Computed values

We ran DFT (PBE) on Co$_{2}$NiAl$_{6}$ [P$\bar{3}$m1] (at the lattice parameters of Co$_{2}$NiSi$_{6}$) and found that its theoretical band gap is 0.0 eV.

When Pb3STe2 [I4/mmm] is calculated with DFT (PBE), the mean electron effective mass is 0.17 m_e.

When Fe$_{2}$CoPd [P$\bar{6}$m2] is calculated with DFT (PBEsol), the net magnetic moment is 1.8 μB/atom.

When a sheet of platinum zirconium titanium sulfide PtZrTiS₆ (cell parameters taken from HfZrTiS₆) is calculated with DFT-LDA, the hole mass (harmonic mean over directions) is 0.426 m_e.